{"formula": "adsorbate-free Ta (110) facet", "case": "surface Ta atom (bonded to 9 Ta, and to N of the adsorbate; 0.1 Å above the adsorbate-free surface's top heavy atom; one of 2 alike) beside adsorbed atomic N, adsorbed at a surface density of 0.81 × 10¹⁴ per cm²", "xc": "RPBE ΔSCF on r2SCAN+rVV10 geometries", "Ta 4f7/2 BE (vs. E_F, one-point calibration to experiment) [eV]": 22.02, "XPS chemical shift of Ta 4f7/2 from the substrate component [eV]": 0.46}